Calculated properties

With r²SCAN+rVV10, we obtain for polar o-phase (Pca21) HfO2(001) with RuAl(110) top and bottom contacts shorted together (8 cation layers in the film, RuAl (CsCl prototype) strained to the film's in-plane lattice, sharp-interface monodomain model, P defined with respect to cubic fluorite, layers indexed from tail to head of P) (remark: not checked against measurements) a layer-resolved density of states at E_F for cation layer 7 of 0.0060 per eV per cation and a layer-resolved density of states at E_F for cation layer 8 of 0.13 per eV per cation.
With r²SCAN+rVV10, we obtain for tetragonal-phase (P4mm) PbTiO3(001) with MoO2-terminated SrMoO3(001) top and bottom contacts shorted together (17 cation planes thick, ending in PbO, cubic perovskite SrMoO3 strained to fit the film, abrupt single-domain model, planes counted from the interface that the polarization points away from) (remark: not checked against measurements) a layer-resolved density of states at E_F for cation layer 7 of 0.0013 per eV per cation, a layer-resolved density of states at E_F for cation layer 8 of 0.14 per eV per cation, a layer-resolved density of states at E_F for cation layer 9 of 0.0033 per eV per cation, a layer-resolved density of states at E_F for cation layer 10 of 0.37 per eV per cation, a layer-resolved density of states at E_F for cation layer 11 of 0.0055 per eV per cation and a layer-resolved density of states at E_F for cation layer 12 of 0.62 per eV per cation.
Calculations on the LaNiO3(001)/wz-AlN(0001)/LaNiO3(001) heterostructure in short circuit with LaO electrode termination at both interfaces (8 cation planes thick, cubic perovskite LaNiO3 strained to fit the film, abrupt single-domain model, planes counted from the interface that the polarization points away from) with r²SCAN+rVV10 (remark: not checked against measurements; an electrode reconstructed) yield a layer-resolved density of states at E_F for cation layer 7 of 0.0035 per eV per cation and a layer-resolved density of states at E_F for cation layer 8 of 0.0098 per eV per cation.
Calculations on a shorted capacitor of polar (Pca21) Hf0.5Zr0.5O2 (001) between Ti-ended TiN(111) electrodes (8 cation planes thick, ordered alloy, at -1% biaxial strain, rock-salt TiN strained to fit the film, abrupt single-domain model, polarization counted from cubic fluorite, planes counted from the interface that the polarization points away from) with r²SCAN+rVV10 (remark: not checked against measurements) yield a layer-resolved density of states at E_F for cation layer 7 of 0.024 per eV per cation and a layer-resolved density of states at E_F for cation layer 8 of 0.26 per eV per cation.
With r²SCAN+rVV10, we obtain for a shorted FeCAP made of (001)-oriented Pca21 HfO2 and Ta(110) electrodes (8 cation planes thick, bcc Ta strained to fit the film, abrupt single-domain model, polarization counted from cubic fluorite, planes counted from the interface that the polarization points away from) (remark: not checked against measurements) a layer-resolved density of states at E_F for cation layer 7 of 0.012 per eV per cation and a layer-resolved density of states at E_F for cation layer 8 of 0.22 per eV per cation.
With r²SCAN+rVV10, we obtain for the short-circuited Hf/wz-Al0.75Sc0.25N/Hf heterostructure with all layers (0001)-oriented (8 cation planes thick, ordered alloy with zigzag chains of the rarer cation, hcp Hf strained to fit the film, single domain, planes counted from the interface that the polarization points away from) (remark: not checked against measurements; an interface reacted) a layer-resolved density of states at E_F for cation layer 7 of 0.0078 per eV per cation and a layer-resolved density of states at E_F for cation layer 8 of 0.044 per eV per cation.
With r²SCAN+rVV10, we obtain for a w-AlN(0001) capacitor (Pt(110) electrodes, shorted, V = 0) (single-domain slab with 8 cation planes, fcc platinum strained to fit it, atomically abrupt interfaces, plane 1 at the tail end of the polarization vector) (remark: not checked against measurements; an electrode reconstructed) a layer-resolved density of states at E_F for cation layer 7 of 0.0022 per eV per cation and a layer-resolved density of states at E_F for cation layer 8 of 0.0061 per eV per cation.
With r²SCAN+rVV10, we obtain for the short-circuited Pt/BaTiO3/Pt heterostructure (tetragonal P4mm film, all layers (001)-oriented) (16 cation planes thick, ending in TiO2 below and BaO above, fcc Pt strained to fit the film, abrupt single-domain model, polarized toward the top interface, planes counted from the interface that the polarization points away from) (remark: not checked against measurements) a layer-resolved density of states at E_F for cation layer 7 of 7.1e-06 per eV per cation, a layer-resolved density of states at E_F for cation layer 8 of 8.9e-08 per eV per cation, a layer-resolved density of states at E_F for cation layer 9 of 3.2e-06 per eV per cation, a layer-resolved density of states at E_F for cation layer 10 of 4.5e-08 per eV per cation, a layer-resolved density of states at E_F for cation layer 11 of 3.7e-05 per eV per cation and a layer-resolved density of states at E_F for cation layer 12 of 1.1e-06 per eV per cation.
With r²SCAN+rVV10, we obtain for a shorted FeCAP made of (001)-oriented Pca21 Hf0.5Zr0.5O2 and Mo(110) electrodes (8 cation planes thick, ordered alloy, bcc Mo strained to fit the film, abrupt single-domain model, polarization counted from cubic fluorite, with W in place of all the outermost cations and 1 O added for each outermost cation at its top interface, polarized toward the top interface, planes counted from the interface that the polarization points away from) (remark: not checked against measurements) a layer-resolved density of states at E_F for cation layer 7 of 0.046 per eV per cation and a layer-resolved density of states at E_F for cation layer 8 of 0.99 per eV per cation.
Calculations on tetragonal-phase (P4mm) BaTiO3(001) with SrO-terminated SrRuO3(001) top and bottom contacts shorted together (17 cation planes thick, ending in TiO2, cubic perovskite SrRuO3 strained to fit the film, abrupt single-domain model, with Hf in place of all the outermost cations at its top interface, polarized toward the top interface, planes counted from the interface that the polarization points away from) with r²SCAN+rVV10 (remark: not checked against measurements) yield a layer-resolved density of states at E_F for cation layer 7 of 4.2e-06 per eV per cation, a layer-resolved density of states at E_F for cation layer 8 of 7.1e-08 per eV per cation, a layer-resolved density of states at E_F for cation layer 9 of 8.3e-07 per eV per cation, a layer-resolved density of states at E_F for cation layer 10 of 2.8e-08 per eV per cation, a layer-resolved density of states at E_F for cation layer 11 of 4.6e-06 per eV per cation and a layer-resolved density of states at E_F for cation layer 12 of 3.9e-07 per eV per cation.
Calculations on a wurtzite AlN(0001) film sandwiched between Si-terminated NiSi2(111) electrodes under short-circuit conditions (8 cation planes thick, fluorite-type NiSi2 strained to fit the film, abrupt single-domain model, planes counted from the interface that the polarization points away from) with r²SCAN+rVV10 (remark: not checked against measurements; the electrode is strained by up to 5.8%; an electrode reconstructed) yield a layer-resolved density of states at E_F for cation layer 7 of 0.0026 per eV per cation and a layer-resolved density of states at E_F for cation layer 8 of 0.024 per eV per cation.
With r²SCAN+rVV10, we obtain for tetragonal-phase (P4mm) KNbO3(001) with VO2-terminated SrVO3(001) top and bottom contacts shorted together (17 cation planes thick, ending in KO, cubic perovskite SrVO3 strained to fit the film, abrupt single-domain model, planes counted from the interface that the polarization points away from) (remark: not checked against measurements) a layer-resolved density of states at E_F for cation layer 7 of 2e-05 per eV per cation, a layer-resolved density of states at E_F for cation layer 8 of 0.00059 per eV per cation, a layer-resolved density of states at E_F for cation layer 9 of 1.8e-05 per eV per cation, a layer-resolved density of states at E_F for cation layer 10 of 0.0016 per eV per cation, a layer-resolved density of states at E_F for cation layer 11 of 4.7e-05 per eV per cation and a layer-resolved density of states at E_F for cation layer 12 of 0.0053 per eV per cation.
Calculations on a shorted FeCAP made of (001)-oriented Pca21 Hf0.5Zr0.5O2 and Pt(111) electrodes (8 cation planes thick, ordered alloy, fcc Pt strained to fit the film, abrupt single-domain model, polarization counted from cubic fluorite, polarized from bottom to top, with one O moved from the film's outermost layer into the electrode at the top interface, one per 53 Å², neutral cell, planes counted from the interface that the polarization points away from) with r²SCAN+rVV10 (remark: not checked against measurements; the electrode is strained by up to 5.7%) yield a layer-resolved density of states at E_F for cation layer 7 of 0.0044 per eV per cation and a layer-resolved density of states at E_F for cation layer 8 of 0.052 per eV per cation.
Calculations on a short-circuited NiSi2(001)/HfO2(001)/NiSi2(001) capacitor with a ferroelectric Pca2_1 film and Ni-terminated electrodes (8 cation planes thick, fluorite-type NiSi2 strained to fit the film, abrupt single-domain model, polarization counted from cubic fluorite, planes counted from the interface that the polarization points away from) with r²SCAN+rVV10 (remark: not checked against measurements; the electrode is strained by up to 6.7%) yield a layer-resolved density of states at E_F for cation layer 7 of 0.0057 per eV per cation and a layer-resolved density of states at E_F for cation layer 8 of 0.067 per eV per cation.
With r²SCAN+rVV10, we obtain for the short-circuited Ti/wz-Ga0.67Sc0.33N/Ti heterostructure with all layers (0001)-oriented (8 cation planes thick, ordered alloy with zigzag chains of the rarer cation, hcp Ti strained to fit the film, single domain, planes counted from the interface that the polarization points away from) (remark: not checked against measurements; an electrode reconstructed; an interface reacted) a layer-resolved density of states at E_F for cation layer 7 of 0.045 per eV per cation and a layer-resolved density of states at E_F for cation layer 8 of 0.14 per eV per cation.
Calculations on a w-Al0.67Sc0.33N(0001) capacitor (Pt(111) electrodes, shorted, V = 0) (8 cation planes thick, ordered alloy with zigzag chains of the rarer cation, fcc Pt strained to fit the film, abrupt single-domain model, with Mg in place of all the outermost cations at its top interface, polarized away from the top interface, planes counted from the interface that the polarization points away from) with r²SCAN+rVV10 (remark: not checked against measurements) yield a layer-resolved density of states at E_F for cation layer 7 of 0.0091 per eV per cation and a layer-resolved density of states at E_F for cation layer 8 of 0.018 per eV per cation.
With r²SCAN+rVV10, we obtain for a wurtzite GaN(0001) film sandwiched between C-terminated TiC(111) electrodes under short-circuit conditions (8 cation planes thick, rock-salt TiC strained to fit the film, single domain, planes counted from the interface that the polarization points away from) (remark: not checked against measurements; an interface reacted) a layer-resolved density of states at E_F for cation layer 7 of 0.021 per eV per cation and a layer-resolved density of states at E_F for cation layer 8 of 0.12 per eV per cation.
Calculations on a shorted FeCAP made of (001)-oriented Pca21 Hf0.5Zr0.5O2 and W(110) electrodes (8 cation planes thick, ordered alloy, bcc W strained to fit the film, abrupt single-domain model, polarization counted from cubic fluorite, with Ta in place of all the outermost cations and 1/2 O added for each outermost cation at its top interface, polarized away from the top interface, planes counted from the interface that the polarization points away from) with r²SCAN+rVV10 (remark: not checked against measurements) yield a layer-resolved density of states at E_F for cation layer 7 of 0.0092 per eV per cation and a layer-resolved density of states at E_F for cation layer 8 of 0.22 per eV per cation.
Calculations on a shorted capacitor of tetragonal (P4mm) BaTiO3 (001) between Au(001) electrodes (17 cation planes thick, ending in TiO2, fcc Au strained to fit the film, abrupt single-domain model, planes counted from the interface that the polarization points away from) with r²SCAN+rVV10 (remark: not checked against measurements) yield a layer-resolved density of states at E_F for cation layer 7 of 0.14 per eV per cation, a layer-resolved density of states at E_F for cation layer 8 of 0.0027 per eV per cation, a layer-resolved density of states at E_F for cation layer 9 of 0.30 per eV per cation, a layer-resolved density of states at E_F for cation layer 10 of 0.0056 per eV per cation, a layer-resolved density of states at E_F for cation layer 11 of 0.62 per eV per cation and a layer-resolved density of states at E_F for cation layer 12 of 0.0097 per eV per cation.
With r²SCAN+rVV10, we obtain for a w-Al0.67Sc0.33N(0001) capacitor (Al(111) electrodes, shorted, V = 0) (8 cation planes thick, ordered alloy with zigzag chains of the rarer cation, fcc Al strained to fit the film, abrupt single-domain model, with 2/3 N added for each outermost cation at its top interface, polarized away from the top interface, planes counted from the interface that the polarization points away from) (remark: not checked against measurements; an electrode reconstructed) a layer-resolved density of states at E_F for cation layer 7 of 0.0063 per eV per cation and a layer-resolved density of states at E_F for cation layer 8 of 0.045 per eV per cation.
Calculations on a CoAl(001)/KNbO3(001)/CoAl(001) capacitor (P4mm film, Co-terminated electrodes) under short-circuit boundary conditions (17-cation-layer film, KO termination, CsCl-structured CoAl strained to the film lattice, abrupt monodomain model, polarization pointing from the first layer to the last) with r²SCAN+rVV10 (remark: not checked against measurements) yield a layer-resolved density of states at E_F for cation layer 7 of 1.7e-06 per eV per cation, a layer-resolved density of states at E_F for cation layer 8 of 2.7e-05 per eV per cation, a layer-resolved density of states at E_F for cation layer 9 of 8.1e-07 per eV per cation, a layer-resolved density of states at E_F for cation layer 10 of 8.2e-05 per eV per cation, a layer-resolved density of states at E_F for cation layer 11 of 3.9e-06 per eV per cation and a layer-resolved density of states at E_F for cation layer 12 of 0.00052 per eV per cation.
With r²SCAN+rVV10, we obtain for a shorted capacitor of polar (Pca21) ZrO2 (001) between Hf-ended HfN(111) electrodes (8 cation planes thick, rock-salt HfN strained to fit the film, abrupt single-domain model, polarization counted from cubic fluorite, planes counted from the interface that the polarization points away from) (remark: not checked against measurements) a layer-resolved density of states at E_F for cation layer 7 of 0.18 per eV per cation and a layer-resolved density of states at E_F for cation layer 8 of 0.41 per eV per cation.
With r²SCAN+rVV10, we obtain for a shorted capacitor of wurtzite Al0.67Sc0.33N (0001) on Pt(111) and under Ti-ended TiN(111) (8 cation planes thick, ordered alloy with zigzag chains of the rarer cation, fcc Pt and rock-salt TiN strained to fit the film, abrupt single-domain model, polarized toward the top interface, planes counted from the interface that the polarization points away from) (remark: not checked against measurements; the top electrode is strained by up to 5.6%) a layer-resolved density of states at E_F for cation layer 7 of 0.010 per eV per cation and a layer-resolved density of states at E_F for cation layer 8 of 0.039 per eV per cation.
Calculations on a shorted FeCAP made of (001)-oriented Pca21 Hf0.5Zr0.5O2 and Cu(110) electrodes (8-cation-layer ordered-alloy film, fcc Cu coherently strained to it, single domain, atomically abrupt interfaces, cubic fluorite as the polarization reference, P pointing from layer 1 to the last layer) with r²SCAN+rVV10 (remark: not checked against measurements) yield a layer-resolved density of states at E_F for cation layer 7 of 0.0059 per eV per cation and a layer-resolved density of states at E_F for cation layer 8 of 0.13 per eV per cation.
Calculations on a w-GaN(0001) capacitor (Al(111) electrodes, shorted, V = 0) (8 cation planes thick, fcc Al strained to fit the film, single domain, planes counted from the interface that the polarization points away from) with r²SCAN+rVV10 (remark: not checked against measurements; an electrode reconstructed; an interface reacted) yield a layer-resolved density of states at E_F for cation layer 7 of 0.011 per eV per cation and a layer-resolved density of states at E_F for cation layer 8 of 0.064 per eV per cation.
With r²SCAN+rVV10, we obtain for the short-circuited Pt/PbTiO3/Pt heterostructure (tetragonal P4mm film, all layers (001)-oriented) (9 cation planes thick, ending in PbO, fcc Pt strained to fit the film, abrupt single-domain model, planes counted from the interface that the polarization points away from) (remark: not checked against measurements) a layer-resolved density of states at E_F for cation layer 7 of 0.0016 per eV per cation, a layer-resolved density of states at E_F for cation layer 8 of 0.010 per eV per cation and a layer-resolved density of states at E_F for cation layer 9 of 0.068 per eV per cation.
Calculations on a zero-bias (short-circuit) FE-ZrO2(001) (Pca2_1) capacitor with two NiO2-terminated LaNiO3(001) contacts (8 cation planes thick, cubic perovskite LaNiO3 strained to fit the film, abrupt single-domain model, polarization counted from cubic fluorite, planes counted from the interface that the polarization points away from) with r²SCAN+rVV10 (remark: not checked against measurements; the electrode is strained by up to 5.7%; an electrode reconstructed) yield a layer-resolved density of states at E_F for cation layer 7 of 0.0018 per eV per cation and a layer-resolved density of states at E_F for cation layer 8 of 0.012 per eV per cation.
With r²SCAN+rVV10, we obtain for a shorted MIM structure with VN(001) plates and a (001)-oriented P4mm KNbO3 insulator (17 cation planes thick, ending in KO, rock-salt VN strained to fit the film, abrupt single-domain model, polarity named as it started, planes counted from the interface that the polarization points away from) (remark: not checked against measurements; the film lost most of its polarization as it relaxed) a layer-resolved density of states at E_F for cation layer 7 of 0.0091 per eV per cation, a layer-resolved density of states at E_F for cation layer 8 of 0.84 per eV per cation, a layer-resolved density of states at E_F for cation layer 9 of 0.013 per eV per cation, a layer-resolved density of states at E_F for cation layer 10 of 1.0 per eV per cation, a layer-resolved density of states at E_F for cation layer 11 of 0.012 per eV per cation and a layer-resolved density of states at E_F for cation layer 12 of 0.80 per eV per cation.
With r²SCAN+rVV10, we obtain for a w-AlN(0001) capacitor (Al(111) electrodes, shorted, V = 0) (single-domain slab with 8 cation planes, fcc aluminum strained to fit it, atomically abrupt interfaces, plane 1 at the tail end of the polarization vector) (remark: not checked against measurements; an electrode reconstructed) a layer-resolved density of states at E_F for cation layer 7 of 0.0043 per eV per cation and a layer-resolved density of states at E_F for cation layer 8 of 0.032 per eV per cation.
Calculations on the short-circuited V/PbTiO3/V heterostructure (tetragonal P4mm film, all layers (001)-oriented) (16 cation planes thick, ending in TiO2 below and PbO above, bcc V strained to fit the film, abrupt single-domain model, polarized toward the top interface, planes counted from the interface that the polarization points away from) with r²SCAN+rVV10 (remark: not checked against measurements; the electrode is strained by up to 7.9%) yield a layer-resolved density of states at E_F for cation layer 7 of 0.069 per eV per cation, a layer-resolved density of states at E_F for cation layer 8 of 0.00062 per eV per cation, a layer-resolved density of states at E_F for cation layer 9 of 0.056 per eV per cation, a layer-resolved density of states at E_F for cation layer 10 of 0.00053 per eV per cation, a layer-resolved density of states at E_F for cation layer 11 of 0.045 per eV per cation and a layer-resolved density of states at E_F for cation layer 12 of 0.00074 per eV per cation.
Calculations on a shorted capacitor of wurtzite Al0.67Sc0.33N (0001) between W-ended WN(0001) electrodes (8 cation planes thick, ordered alloy with zigzag chains of the rarer cation, NiAs-type WN strained to fit the film, abrupt single-domain model, planes counted from the interface that the polarization points away from) with r²SCAN+rVV10 (remark: not checked against measurements) yield a layer-resolved density of states at E_F for cation layer 7 of 0.014 per eV per cation and a layer-resolved density of states at E_F for cation layer 8 of 0.10 per eV per cation.
Calculations on an IrAl(001)/KNbO3(001)/IrAl(001) capacitor (P4mm film, Ir-terminated electrodes) under short-circuit boundary conditions (17-cation-layer film, KO termination, CsCl-structured IrAl strained to the film lattice, abrupt monodomain model, polarization pointing from the first layer to the last) with r²SCAN+rVV10 (remark: not checked against measurements; the electrode is strained by up to 6.1%) yield a layer-resolved density of states at E_F for cation layer 7 of 3.7e-06 per eV per cation, a layer-resolved density of states at E_F for cation layer 8 of 0.00010 per eV per cation, a layer-resolved density of states at E_F for cation layer 9 of 3.2e-06 per eV per cation, a layer-resolved density of states at E_F for cation layer 10 of 0.00029 per eV per cation, a layer-resolved density of states at E_F for cation layer 11 of 1.6e-05 per eV per cation and a layer-resolved density of states at E_F for cation layer 12 of 0.0019 per eV per cation.